Within HISS, TaO (space group No. 166) (under 4 GPa pressure) is found to have an electronic DOS in a window of about ±0.2 eV centered on the Fermi energy of 0.339 states/eV per atom and a ⟨vF⟩ of 9.837 10⁵ m/s.
TiRuRhGe (space group No. 216) was studied in vdW-DF2, where its electronic DOS in a window of about ±0.2 eV centered on the Fermi energy equals 1.410 states/eV per atom and its ⟨vF⟩ equals 1.538 10⁵ m/s.
Within DFT-r2SCAN, ScPtPd2 (space group No. 123) is found to have an electronic DOS in a window of about ±0.2 eV centered on the Fermi energy of 0.674 states/eV per atom, a ⟨vF⟩ of 3.881 10⁵ m/s, a Drude plasma energy ħω_p averaged over directions of 5.023 eV, an ab-plane unscreened plasma frequency of 4.691 eV, a Drude plasma frequency for light polarized along c of 5.629 eV and a (ρλ)_avg over directions of 11.52 10⁻¹⁶ Ω m².
Within WC, HfNb2Mo3 (space group Amm2) (on the lattice of TiNb2Mo3) is found to have an electronic DOS in a window of about ±0.2 eV centered on the Fermi energy of 0.876 states/eV per atom.
LaRuBN (space group No. 129) was studied in DFT (LDA), where its electronic DOS in a window of about ±0.2 eV centered on the Fermi energy equals 0.419 states/eV per atom.
Sc2AlN (space group P63/mmc) was studied in DFT-HSE06, where its electronic DOS in a window of about ±0.2 eV centered on the Fermi energy equals 0.423 states/eV per atom, its shear modulus (VRH average) equals 86.54 GPa, its Young's modulus (Voigt–Reuss–Hill average) equals 207.9 GPa, its second-order elastic constant C11 equals 232.9 GPa, its second-order elastic constant C12 equals 60.57 GPa and its second-order elastic constant C13 equals 53.42 GPa.
Within DFT-r2SCAN, NiSb2 (space group No. 225) (using the PtSb2 cell parameters) is found to have an electronic DOS in a window of about ±0.2 eV centered on the Fermi energy of 0.403 states/eV per atom, a ⟨vF⟩ of 5.641 10⁵ m/s and a largest atomic spin magnetic moment of 0.000 μ_B.
Within DFT-PBEsol, SrAlZn2Ga (space group Imm2) is found to have an electronic DOS in a window of about ±0.2 eV centered on the Fermi energy of 0.338 states/eV per atom, a shear modulus (VRH average) of 40.36 GPa, a Young's modulus (Voigt–Reuss–Hill average) of 99.49 GPa, a Drude plasma energy ħω_p averaged over directions of 5.651 eV, a (ρλ)_avg over directions of 13.47 10⁻¹⁶ Ω m² and a polycrystalline Poisson's ratio ν (Hill average) of 0.233.